{"compound": "BaRhAl6", "space_group": "P4/mmm", "system": "neutral Al-on-Rh antisite defect, 32-atom cell, from the pure elements", "method": "r²SCAN+SOC", "remark": "doubtful", "energy of formation [eV]": 2.2}
{"compound": "Au4Hf2ZrSn4", "space_group": "I-42m", "method": "DD-PBE0", "calculated widest band gap in the vicinity of the Fermi level [eV]": 0.550, "calculated energy gap between occupied and unoccupied states [eV]": 0.550}
{"compound": "RhTeBr", "space_group": "R3m", "method": "rVV10", "mean atomic volume [Å³ per atom]": 26}
{"compound": "Nb4MoCN4", "space_group": "P3m1", "system": "Ta on the Nb site (site 2 of 4), 1 in 16", "method": "TM", "remark": "doubtful: it includes the strain energy of another functional's geometry", "substitution energy [eV]": 0.0}
{"compound": "Cu2MoSe4", "space_group": "I-42m", "system": "vanadium on the Mo site, 1 in 5", "method": "r²SCAN+rVV10", "cell parameter a [angstrom]": 5.498, "c lattice constant [angstrom]": 10.67, "⟨d⟩ from the doped site to its 4 NNs [angstrom]": 2.306, "change in cell volume per atom [%]": -0.703}
{"compound": "Co2PtAl3", "system": "(110) film, about 8 Å thick (on the ordered crystal's own axes)", "method": "PBEsol+DMFT", "calculated energy band gap [eV]": 0.0}
{"compound": "Rh7In3", "space_group": "P-1", "system": "neutral vacancy on the In sublattice (next to 12 Rh), 30-atom cell, In-rich", "method": "DFT-PBEsol", "energy of formation [eV]": 3.5}
{"compound": "Hf4CuS8", "space_group": "I-4m2", "system": "neutral vacancy on the S sublattice (4-fold site), 26-atom cell, from the pure elements", "method": "DFT-r2SCAN", "energy of formation [eV]": 4.1}
{"compound": "RuRhZnSn", "space_group": "F-43m", "method": "optB86b-vdW", "DOS near E_F (about ±0.4 eV) [states/eV per atom]": 0.364}
{"compound": "RuRh4Al5", "space_group": "P4/mmm", "method": "PET-OMAD-S (machine-learned potential)", "mean atomic volume [Å³ per atom]": 13}
{"compound": "NiPtAl4", "space_group": "P4/mmm", "method": "N12-SX", "DOS near E_F (about ±0.4 eV) [states/eV per atom]": 0.340}
{"compound": "Ta2VO6", "space_group": "P4_2/mnm", "system": "Pt on the Ta site, 1 in 8", "method": "DFT-r2SCAN", "remark": "not the ground state", "substitution energy [eV]": 7.1}